{"compound": "MgSc3O", "space_group": "Pm-3m", "method": "HSE12", "Poisson's ratio (Voigt–Reuss–Hill average)": 0.189, "longitudinal acoustic velocity (polycrystalline average) [km s⁻¹]": 7.641, "v_t (polycrystal) [km s⁻¹]": 4.732, "Debye temperature from elastic constants [K]": 594.3}